First-principles data

| Formula | Case | Functional | Remark | Result |
|---|---|---|---|---|
| N dopant at the O site of amorphous In-Ga-O with cation ratio In:Ga = 3:1 | parent site O, CN = 3: Ga (1.82 Å), In (2.23 Å), In (2.24 Å) | r2SCAN | a learned potential made the glass; not checked against measurements, and a related check on crystals missed; a single hole may be bound too weakly; one site in one model | (0/+1) CTL below the CBM 0.42 eV; (-1/0) CTL below the CBM 0.33 eV; (0/+1) CTL above the VBM 0.86 eV; (-1/0) CTL above the VBM 0.95 eV |
| V_O defect in amorphous In-Ga-Zn oxide, In/Ga/Zn = 5/1/3 | structure 6, 168 atoms per cell | r2SCAN | a learned potential made the glass; not checked against measurements; the RPA puts such levels lower in energy | +2/0 transition level depth below the conduction band edge, from the global-minimum site of each charge state -0.69 eV |
| self-trapped holes (a peroxide at charge +2) in amorphous In-Ga oxide (In:Ga = 2:1) | on atoms within a few Å of an O site at the top of the valence band, originally bonded to Ga at 1.94 Å, In at 2.14 Å, In at 2.14 Å | DD-PBE0 | a learned potential made the glass; not checked against measurements, and a related check on crystals missed; a single hole may be bound too weakly; one site in one model | (+1/+2) CTL below the CBM 1.15 eV; (0/+1) CTL below the CBM 1.99 eV; (+1/+2) CTL above the VBM 2.06 eV; (0/+1) CTL above the VBM 1.22 eV |
| O interstitial in an amorphous Ga-Zn mixed oxide (Ga:Zn = 5:1 by moles of metal) | at a site where it rests at charge 0 as a peroxide ion, with O bonded to Ga at 1.82 Å, and O bonded to Zn at 1.92 Å, Ga at 1.92 Å | HISS | a learned potential made the glass; not checked against measurements, and a related check on crystals missed; a single hole may be bound too weakly; one site in one model | (-1/0) CTL below the CBM 1.76 eV; (-2/-1) CTL below the CBM 2.42 eV; (-1/0) CTL above the VBM 2.69 eV; (-2/-1) CTL above the VBM 2.02 eV |